Calculated properties

Compound & Space group & System & Theory & Remark & Result \\
\hline
gallium antimonide (GaSb) & F4̄3m, cubic & under (110)[11̄0] shear, all other stress components relaxed & r2SCAN & - & change in volume when sheared to 21% strain -0.8 %; change in volume when sheared to 24.5% strain -1.3 %; change in volume when sheared to 28% strain -1.9 %; change in volume when sheared to 31.5% strain -2.6 %; change in volume when sheared to 35% strain -3.5 %; change in volume when sheared to 38.5% strain -4.5 % \\
zinc sulfide (ZnS) & P6₃mc, hexagonal & wurtzite-type, sheared along [11̄00] on (0001) with the remaining stresses relaxed to zero & r2SCAN & - & change in volume when sheared to 35% strain -4.0 % \\
Cu₆Sn₅ & C2/c, monoclinic & η′-phase structure, axes b < c < a, β = 98°, in shear on (110) along [1-10], other stresses relaxed & r2SCAN & - & change in volume when sheared to 19.2% strain 2.5 %; change in volume when sheared to 21% strain 2.9 % \\
ruthenium (Ru) & Fm3̄m, cubic & stretched along [111] with all other stress components relaxed to a constant 4 GPa hydrostatic pressure, stress and strain in excess of their hydrostatic values & r2SCAN & - & volume change at 1% tensile strain 0.6 %; volume change at 2.5% tensile strain 1.6 % \\
lithium tantalate (LiTaO₃) & R3c, rhombohedral & structure type LiNbO₃, equal biaxial tensile strain parallel to (0001), stress-free along the normal & r2SCAN & the structure may change to another form before the highest stress; past the first instability in r2SCAN & volume strain εV at 10.5% in-plane biaxial strain 18.8 %; volume strain εV at 11% in-plane biaxial strain 20.0 %; volume strain εV at 11.5% in-plane biaxial strain 21.3 %; volume strain εV at 12% in-plane biaxial strain 22.5 %; volume strain εV at 12.2% in-plane biaxial strain 22.8 %; volume strain εV at 12.5% in-plane biaxial strain 23.1 % \\
titanium diboride (TiB₂) & P6/mmm, hexagonal & AlB₂ structure, under uniaxial tensile stress along [101̄0] & r2SCAN & - & volume change at 15% tensile strain 10.6 %; volume change at 16.2% tensile strain 11.3 %; volume change at 17.5% tensile strain 12.0 % \\
boron arsenide (BAs) & F4̄3m, cubic & stretched along [100] with all other stress components relaxed to a constant 8 GPa hydrostatic pressure, stress and strain in excess of their hydrostatic values & r2SCAN & - & volume change at 1% tensile strain 0.6 %; volume change at 2.5% tensile strain 1.4 %; volume change at 5% tensile strain 3.0 %; volume change at 7.5% tensile strain 4.7 %; volume change at 10% tensile strain 6.5 %; volume change at 12.5% tensile strain 8.4 % \\
tantalum trialuminide (TaAl₃) & I4/mmm, tetragonal & D0₂₂, (001)[110] shear, other stress components relaxed & r2SCAN & past the first instability in r2SCAN & change in volume when sheared to 21% strain 3.8 %; change in volume when sheared to 24.5% strain 5.0 %; change in volume when sheared to 28% strain 6.2 %; change in volume when sheared to 31.5% strain 7.4 %; change in volume when sheared to 35% strain 8.5 % \\
molybdenum (Mo) & Im3̄m, cubic & ordered alloy with Sb substituting for 1 of 16 Mo atoms, Mo₁₅Sb cell in Pm-3m, no net charge, uniaxial-stress tension in [100], other stress components zero & r2SCAN & - & volume change at 1% tensile strain 0.4 %; volume change at 2.5% tensile strain 1.0 %; volume change at 5% tensile strain 2.1 %; volume change at 7.5% tensile strain 3.0 %; volume change at 10% tensile strain 3.8 %; volume change at 12.5% tensile strain 4.4 % \\
Zr & P63/mmc & in tension along [2-1-10], other stresses relaxed & r2SCAN & - & volume change at 6.2% tensile strain 1.4 %; volume change at 7.5% tensile strain 1.1 % \\
AlN & F-43m & in shear on (111) along [1-10], other stresses relaxed & r2SCAN & - & change in volume when sheared to 1.4% strain 0.0 %; change in volume when sheared to 3.5% strain 0.0 %; change in volume when sheared to 7% strain -0.1 %; change in volume when sheared to 10.5% strain -0.4 %; change in volume when sheared to 14% strain -0.8 %; change in volume when sheared to 17.5% strain -1.3 % \\
titanium nitride (TiN) & Fm3̄m, cubic & ordered alloy with W substituting for 1 of 8 Ti atoms, neutral Ti7WN8 cell of symmetry Fm-3m, in tension along [100], other stresses relaxed & r2SCAN & - & volume change at 1% tensile strain 0.7 %; volume change at 2.5% tensile strain 1.6 %; volume change at 5% tensile strain 3.3 %; volume change at 7.5% tensile strain 5.1 %; volume change at 10% tensile strain 6.8 %; volume change at 12.5% tensile strain 8.4 % \\
GaN & P63mc & ordered alloy with In on 1 of 4 Ga sites, wurtzite structure, neutral Ga3InN4 cell of symmetry P3m1, In fills whole (0001) planes, in shear on (10-10) along [-12-10], other stresses relaxed & r2SCAN & - & change in volume when sheared to 21% strain -1.2 %; change in volume when sheared to 24.5% strain -1.8 %; change in volume when sheared to 28% strain -2.6 %; change in volume when sheared to 29.8% strain -3.1 %; change in volume when sheared to 31.5% strain -3.6 % \\
zirconia (ZrO₂) & Pca2₁, orthorhombic & polar orthorhombic cell, lattice parameters b < c < a, [100] uniaxial tension, remaining stresses fully relaxed & r2SCAN & - & volume change at 5.6% tensile strain 4.4 %; volume change at 6.2% tensile strain 7.8 %; volume change at 7.5% tensile strain 8.8 % \\
cadmium selenide (CdSe) & F4̄3m, cubic & under (111)[11̄0] shear, all other stress components relaxed & r2SCAN & - & change in volume when sheared to 38.5% strain -7.6 % \\
Rh₂Si & Pnma, orthorhombic & Co₂Si-type phase, lattice parameters b < a < c, shear deformation in the (010)[100] system with relaxation of the other stresses & r2SCAN & - & change in volume when sheared to 1.4% strain 0.0 %; change in volume when sheared to 3.5% strain 0.1 %; change in volume when sheared to 7% strain 0.3 %; change in volume when sheared to 10.5% strain 0.7 %; change in volume when sheared to 12.2% strain 0.9 %; change in volume when sheared to 14% strain 1.1 % \\